Simulation summary

DyAuIn (P-62m, #189); r2SCAN (remark: metallic, and in good metals electrons carry most of the heat); electronic thermal conductivity by Wiedemann Franz at 300 K: 18 W/(m K); bulk over shear modulus: 2.32; longitudinal sound speed: 3.59 km/s; transverse sound speed: 1.88 km/s; mean sound speed: 2.10 km/s; Debye temperature: 221 K; minimum lattice thermal conductivity: 0.51 W/(m K)